Calculated properties

Formula	Space group	Case	Functional	Remark	Result
CrPS₃Te	C2/m	sheet, 1-layer-thick film	HISS	-	orientationally averaged effective hole mass (harmonic average) 0.490 m_0; maximum atom-resolved spin moment 3.040 μB
In₂O₈SnTe	Cmmm	-	DFT (PBEsol)	-	orientationally averaged effective hole mass (harmonic average) 1.509 m_0; Hill-averaged shear modulus G_H 71.70 GPa; Hill Young's modulus E_H 188.3 GPa; isotropic Poisson ratio (VRH) 0.313; isotropic aggregate V_P 6.269 km s⁻¹
NaLiMgZrSe4	P2/m	-	hybrid DFT (HSE06)	-	orientationally averaged effective hole mass (harmonic average) 0.470 m_0; mixing enthalpy with respect to P2/m Na₂MgZrSe₄ and P2/m Li₂MgZrSe₄ 19.12 meV per atom
Cd₂HgS₄Zn	I4̄2m	-	DFT (PBEsol)	-	orientationally averaged effective hole mass (harmonic average) 0.225 m_0; Hill-averaged shear modulus G_H 20.55 GPa; Hill Young's modulus E_H 55.79 GPa; C11 80.87 GPa; C12 57.54 GPa; C13 57.41 GPa
ordered Sn₀.₂Ge₀.₄Si₀.₄	P1	-	DFT (r2SCAN)	-	orientationally averaged effective hole mass (harmonic average) 0.117 m_0; mixing enthalpy with respect to Imm2 Ge₃Si₂ and Imm2 Sn₃Si₂ 24.55 meV per atom
Bi₂PoSe₂	R3m	-	TASK	-	orientationally averaged effective hole mass (harmonic average) 0.214 m_0
Cl₇IMo₂O₂	P1	-	rev-vdW-DF2	doubtful	orientationally averaged effective hole mass (harmonic average) 2.226 m_0
Hf3PtS8	P2/m	sheet, 1 layer	r2SCAN+D3(BJ)	-	orientationally averaged effective hole mass (harmonic average) 0.486 m_0
BaO₃Sb	C2/m	-	DFT (PBEsol)	doubtful	orientationally averaged effective hole mass (harmonic average) 0.617 m_0
InSbO3	R-3	sheet, 2 layers	DFT (r2SCAN)	-	orientationally averaged effective hole mass (harmonic average) 2.064 m_0
Al₃GaO₁₂Y₄	P1̄	-	HLE16	doubtful	orientationally averaged effective hole mass (harmonic average) 1.348 m_0
SiSe2	P-4m2	sheet, 3 layers	rSCAN	-	orientationally averaged effective hole mass (harmonic average) 0.521 m_0
chromium disulfide	R3m	sheet, number of layers: 2	HSE06+D3	doubtful	orientationally averaged effective hole mass (harmonic average) 0.674 m_0
Cd₂S₄SeZn₃	I4̄m2	-	DFT (r2SCAN)	-	orientationally averaged effective hole mass (harmonic average) 0.375 m_0
ordered HfS₁.₅Se₀.₅	Pm	sheet, 1-layer-thick film	rVV10	doubtful: two programs disagree under rVV10	orientationally averaged effective hole mass (harmonic average) 0.227 m_0
AgGaSe2	Pna21	-	AK13	-	orientationally averaged effective hole mass (harmonic average) 0.506 m_0
Na2CdSiSe4	I-42m	-	HSEsol	-	orientationally averaged effective hole mass (harmonic average) 0.870 m_0
CsMgNaO₂	C2/c	-	DFT (r2SCAN)	doubtful	orientationally averaged effective hole mass (harmonic average) 3.269 m_0
O₇SSc₄Sr₂	C2/m	-	DFT (r2SCAN)	-	orientationally averaged effective hole mass (harmonic average) 0.564 m_0; mixing enthalpy with respect to Cmcm SrSc₂O₄ and Cmcm SrSc₂S₄ 30.87 meV per atom
Fr5Br2I3	C2/m	-	r2SCAN+D3(BJ)-ATM	doubtful	orientationally averaged effective hole mass (harmonic average) 1.864 m_0
SrYAgSTe2	Cmcm	-	r2SCAN+D3(BJ)	-	orientationally averaged effective hole mass (harmonic average) 0.352 m_0
In2Al3GaTe5Se	Cm	-	DFT-LDA	-	orientationally averaged effective hole mass (harmonic average) 0.450 m_0
AsBGa₂N₂	Imm2	-	MVS	doubtful	orientationally averaged effective hole mass (harmonic average) 0.368 m_0
Bi₂O₂Sr₅	P4/mmm	-	SCAN	-	orientationally averaged effective hole mass (harmonic average) 0.196 m_0